Calculated properties

Nb2W3Ir [P4/mmm]
functional: r²SCAN
calculated band gap: 0.00 eV

monoclinic Pb17BiTi6O36 [#6]
functional: r²SCAN+rVV10
calculated band gap: 0.85 eV